DFT results

Calculations on Lu2Cu2SrPbSe6 (space group Amm2) with GGA-PBEsol (remark: doubtful) yield a total (electronic + ionic) dielectric constant of 31.4.
Calculations on the orthorhombic Hf2B3(100) surface (space group Cmcm) (5.2 Å film) with GGA-PBEsol yield a surface energy per unit area of 3.71 J m-2.